Calculated properties

compound & system & theory & remark & result \\
\hline
cleavage of Si–P in Si(OH)3–PH2 by OH⁻ (aq.), phosphorus-doped Si cluster model & associative pathway, 3 additional explicit waters, etchant concentration 1 mol/L & PBE0-D3(BJ)/SMD//B3LYP-D4 & this method missed its lab check & ΔG(separated reactants → reactant complex) at 25 °C -16.0 kJ mol⁻¹; relative Gibbs energy of TS1 (Si-O bond forming and H transfer, 25 °C, separated reactants taken as zero) 43.4 kJ mol⁻¹; G(first intermediate, adduct) − G(separated reactants) at 25 °C 16.3 kJ mol⁻¹; second-intermediate free energy referenced to the free reactants (bond broken, entering group bonded to the centre, 25 °C) -37.6 kJ mol⁻¹; Gibbs energy ΔG of transition state 3 (hydrogen transfer step) with respect to infinitely separated reactants at 25 °C -27.9 kJ mol⁻¹; Gibbs energy ΔG of the post-reactive complex relative to the reactants at infinite separation (25 °C) -80.1 kJ mol⁻¹ \\
aqueous cleavage of the Si-O bond of Si(CH=CH2)(CH3)2-OSiH3 (a cluster model of a silylated oxide or low-k film) by F⁻ & associative pathway, 3 additional explicit waters, etchant concentration 1 mol/L & ωB97M-V/SMD//B3LYP-D4 & this method missed its lab check & ΔG(separated reactants → reactant complex) at 25 °C 35.1 kJ mol⁻¹; G(TS1) − G(separated reactants) for Si–F formation at 25 °C 82.8 kJ mol⁻¹; Gibbs free energy change for forming the intermediate adduct from the separated reactants at 25 °C 68.2 kJ mol⁻¹; ΔG_TS2 relative to the free reactants (Si-O breaking, T = 25 °C) 73.6 kJ mol⁻¹; Gibbs energy ΔG of the post-reactive complex relative to the reactants at infinite separation (25 °C) 55.5 kJ mol⁻¹ \\
aqueous cleavage of the Si-O bond of Si(OSi(OH)3)F2-OSi(OH)3 (a cluster model of SiO2) by water (helped by H3PO4) & associative pathway, 3 additional explicit waters, etchant concentration 1 mol/L & r2SCAN-D4/SMD//B3LYP-D4 & this method missed its lab check & ΔG(separated reactants → reactant complex) at 25 °C -14.0 kJ mol⁻¹; G(TS1) − G(separated reactants) for Si–O formation at 25 °C 27.5 kJ mol⁻¹; G(first intermediate, adduct) − G(separated reactants) at 25 °C 22.4 kJ mol⁻¹; free energy of the hydrogen-transfer transition state TS2 with respect to the isolated reactants at 25 °C 36.8 kJ mol⁻¹; relative Gibbs energy of the adduct INT2 (25 °C, separated reactants as zero) 25.6 kJ mol⁻¹; relative Gibbs energy of intermediate 3 (adduct, 25 °C, separated reactants = 0) 31.0 kJ mol⁻¹ \\
F⁻-induced Si–C bond scission in Si(CH3)(OH)2–CH3 (low-k SiCOH cluster model) in aqueous solution & associative pathway, 3 additional explicit waters, etchant concentration 1 mol/L & PBE0-D3(BJ)/SMD//B3LYP-D4 & this method missed its lab check & ΔG(separated reactants → reactant complex) at 25 °C 20.2 kJ mol⁻¹; G(TS1) − G(separated reactants) for Si–F formation at 25 °C 84.8 kJ mol⁻¹; Gibbs free energy change for forming the intermediate adduct from the separated reactants at 25 °C 67.8 kJ mol⁻¹; ΔG_TS2 relative to the free reactants (Si-C breaking with H transfer, T = 25 °C) 165.9 kJ mol⁻¹; Gibbs energy ΔG of the post-reactive complex relative to the reactants at infinite separation (25 °C) -56.4 kJ mol⁻¹ \\
the aqueous cleavage of the Sn-O bond of Sn(OH)3-OGa(OH)2(H2O) (a cluster model of an oxide of In, Ga, Zn or Sn, such as IGZO or ITO) by H3PO4 & 3 further explicit waters, etchant at 1 mol/L, a path on which the metal first binds the new group & PBE0-D3(BJ)/SMD//B3LYP-D4 & this method missed its lab check; includes the metal's uptake of water; the metal may hold too few waters; forms with a further bridge, which can be much lower, were left out & ΔG(separated reactants → reactant complex) at 25 °C -67.4 kJ mol⁻¹; G(TS1) − G(separated reactants) for Sn–O formation at 25 °C -44.6 kJ mol⁻¹; Gibbs free energy of the intermediate (bond intact, new non-water ligand on the metal) relative to the separated reactants at 25 °C -101.1 kJ mol⁻¹; free energy of the second transition state (Sn–O bond breaking and 2 hydrogen transfers) with respect to the isolated reactants at 25 °C -39.7 kJ mol⁻¹; Gibbs energy ΔG of the post-reactive complex relative to the reactants at infinite separation (25 °C) -77.4 kJ mol⁻¹ \\
Si-O bond breaking by H3PO4(aq) in SiO2 modeled as a Si(OH)F2-OSiH3 cluster & 1 M etchant, no further explicit water, associative path & DLPNO-CCSD(T)/CBS//B3LYP-D4 plus ωB97M-V/SMD solvation & this method missed its lab check & ΔG(separated reactants → reactant complex) at 25 °C 16.9 kJ mol⁻¹; G(TS1) − G(separated reactants) for Si–O formation at 25 °C 35.2 kJ mol⁻¹; G(first intermediate, adduct) − G(separated reactants) at 25 °C 31.5 kJ mol⁻¹; free energy of the hydrogen-transfer transition state TS2 with respect to the isolated reactants at 25 °C 62.8 kJ mol⁻¹; relative Gibbs energy of the adduct INT2 (25 °C, separated reactants as zero) 56.1 kJ mol⁻¹; ΔG(TS3, Si–O cleavage) vs. separated reactants at 25 °C 59.1 kJ mol⁻¹ \\
H3O⁺-assisted Si–O bond scission by HF in the gallium silicate cluster SiF3-OGa(OH)2(H2O) in water & explicit solvation by 3 extra waters, 1 molar etchant in preassociated form, associative channel & PBE0-D3(BJ)/SMD//B3LYP-D4 & this method missed its lab check; includes the metal's uptake of water; the metal may hold too few waters; forms with a further bridge, which can be much lower, were left out & ΔG(separated reactants → reactant complex) at 25 °C -39.0 kJ mol⁻¹; G(TS1) − G(separated reactants) for Si–F formation at 25 °C -14.2 kJ mol⁻¹; G(first intermediate, adduct) − G(separated reactants) at 25 °C -33.7 kJ mol⁻¹; free energy at 25 °C of the second activated complex (2 hydrogen transfers) relative to the sum of the individual reactant free energies -13.6 kJ mol⁻¹; relative Gibbs energy of the adduct INT2 (25 °C, separated reactants as zero) -21.7 kJ mol⁻¹; Gibbs free energy of TS3 (Si–O bond formation with H transfer) relative to the separated reactants at 25 °C -7.5 kJ mol⁻¹ \\
Ti-O bond breaking by F⁻(aq) in TiO2 modeled as a Ti(OH)F2-OTi(OH)3 cluster & explicit solvation by 3 further H2O, 1 mol dm⁻³ etchant, mechanism in which the metal first coordinates the new ligand & ωB97M-V/SMD//B3LYP-D4 & this method missed its lab check; includes the metal's uptake of water; the metal may hold too few waters; forms with a further bridge, which can be much lower, were left out & ΔG(separated reactants → reactant complex) at 25 °C -22.4 kJ mol⁻¹; relative Gibbs energy of TS1 (Ti-F bond forming and H transfer, 25 °C, separated reactants taken as zero) 4.0 kJ mol⁻¹; Gibbs free energy of the first intermediate (bond intact, new non-water ligand on the metal) relative to the separated reactants at 25 °C -45.7 kJ mol⁻¹; free energy of the hydrogen-transfer transition state TS2 with respect to the isolated reactants at 25 °C -4.5 kJ mol⁻¹; G_rel of intermediate 2 after coordination of a new non-water ligand to the metal and before bond cleavage (25 °C, reference: separated reactants) -42.4 kJ mol⁻¹; Gibbs energy ΔG of the post-reactive complex relative to the reactants at infinite separation (25 °C) -24.2 kJ mol⁻¹ \\